Simulation summary

## B2NP [Pmn2_1, orthorhombic], under uniaxial strain of -2.25% in the [010] direction, other dimensions fixed
r²SCAN0 results
computed minimum direct band gap: 2.478 eV

## Ba3MgO [Pm-3m, cubic]
DFT-PBEsol results
computed energy gap: 0.00 eV

## CsCuSe [Cmcm, orthorhombic], under uniaxial strain of +1.2% in the [100] direction
DFT-HSE06 results
computed energy gap: 2.76 eV

## F6HfMn [R-3, rhombohedral]
DFT-PBEsol results
remark: doubtful
electron effective mass m*: 2.04 m_e

## Ir4PdAuZn6 [I4/mmm], +2% uniaxial strain along [001]
DFT-r2SCAN results
remark: without LO-TO splitting
highest Γ-point phonon frequency: 235 1/cm

## AuSbSn2 [R-3m, rhombohedral], biaxially strained by +1% in the (0001) plane
DFT-PBEsol results
remark: without LO-TO splitting
highest Γ-point phonon frequency: 120 1/cm

## AlCoNi [Cmcm, orthorhombic]
DFT-r2SCAN results
lowest Γ-point phonon frequency excluding acoustic modes (imaginary reported as negative): 101.6 1/cm

## Au5Cr [P2/m, monoclinic]
DFT-PBEsol results
remark: not the ground state; doubtful: it relaxed to a cell whose proportions differ from the given one's by over 8%
speed of sound (longitudinal, polycrystalline): 3.433 km/s
polycrystalline transverse sound velocity: 1.329 km/s
ΘD (elastic): 175.8 K

## Al2KNaPo3Te [C2, monoclinic]
r²SCAN+SOC results
cell volume per atom: 33.3 Å3/atom

## CN3Ti2V2 [Pm, monoclinic]
DFT-r2SCAN results
density of states N(E) averaged over approximately EF ± 0.2 eV: 0.345 states/eV per atom

## CuTa [Cmmm, orthorhombic], lattice fixed to that of TaAl
r²SCAN+rVV10 results
density of states N(E) averaged over approximately EF ± 0.2 eV: 0.851 states/eV per atom
mean Fermi speed: 5.242 10⁵ m/s

## Ca2PI [P-3m1]
DFT-PBEsol results
elastic constant C13: 10.44 GPa
elastic constant C33: 77.77 GPa
elastic constant C44: 5.60 GPa
Voigt-Reuss-Hill Poisson ratio ν_VRH: 0.313
speed of sound (longitudinal, polycrystalline): 3.982 km/s
polycrystalline transverse sound velocity: 2.078 km/s

## CaCoSn [P4/nmm, tetragonal]
DFT-r2SCAN results
formation energy: -0.32 eV/atom

## Ba2LaNbO6 [C2/m, monoclinic], under uniaxial strain of -1% in the [010] direction
DFT-r2SCAN results
remark: without LO-TO splitting
highest Γ-point phonon frequency: 767 1/cm

## BaSrF2 [R-3m]
HSE12s results
remark: without LO-TO splitting
highest Γ-point phonon frequency: 280 1/cm

## MnNi2Pt [C2/m, monoclinic]
SOGGA results
density of states N(E) averaged over approximately EF ± 0.4 eV: 1.055 states/eV per atom
spin polarization P close to the Fermi level: 20.90 %
highest spin magnetic moment among all atomic sites: 3.256 μB

## GeSi3 [Pmma, orthorhombic], under uniaxial strain of +2% in the [100] direction, other dimensions fixed
DFT-r2SCAN results
ΔE vs. the undeformed cell: 4.591 meV/atom
uniaxial stress (+ tensile, − compressive): 3.586 GPa

## NiPtSi2 [Pmc2_1, orthorhombic]
DFT-r2SCAN results
formation energy: -0.58 eV/atom

## Al2Ga2In3P7 [I-4m2, tetragonal]
DFT-r2SCAN results
electron effective mass m*: 0.32 m_e

## CuLaO2 [P6_3/mmc, hexagonal]
DFT-PBEsol results
GH: 26.67 GPa
E_Hill: 74.02 GPa
elastic constant C11: 163.9 GPa
elastic constant C12: 71.88 GPa
elastic constant C13: 79.63 GPa

## Cs2PtS2 [Immm, orthorhombic]
DFT-PBEsol results
lowest Γ-point phonon frequency excluding acoustic modes (imaginary reported as negative): 47.88 1/cm
mean high-frequency relative permittivity: 6.045
directionally averaged lattice thermal conductivity κL at 300 K: 3.586 W/(m K)
isotopically pure lattice thermal conductivity κ_pure at 300 K, averaged over x, y and z: 3.603 W/(m K)
static refractive index n(0) averaged over directions: 2.459

## C2Ge3Sn [P3m1, trigonal], pressurized to 5 GPa
SOGGA results
cell volume per atom: 15.9 Å3/atom

## CsH5K2Na2 [C2/m, monoclinic]
DFT-r2SCAN results
formation energy: -0.22 eV/atom

## Cu6Ga2N [Fm-3m, cubic]
DFT-r2SCAN results
theoretical density: 8.180 g cm⁻³
mean NN distance: 2.137 Å
a-axis lattice constant: 7.572 Å
avg. 1NN shell distance (Cu site): 1.983 Å